First-principles data

formula; symmetry; case; functional; remark; theoretical E_g [eV]
Ta2TiSi2C5; #156; at 20 GPa; DFT-HSE06; -; 0.00
La3ScBiSb3; #38; -; DFT-HSE06; -; 0.00
Ca4Sb2S; #122; -0.5% biaxial strain in the (001) plane; DFT-HSE06; -; 1.69
Ba2AgAuTe2F2; P-4m2; -; DFT-HSE06; -; 1.81
ScTi2N3; #164; -; DFT (LDA); -; 0.00
Sn8S5SeTe2; #10; -; TASK; -; 0.00
CrIn; #129; -; DFT-HSE06; "not the ground state; doubtful"; 0.00
CoTi2Si2; #12; -; DFT-HSE06; -; 0.00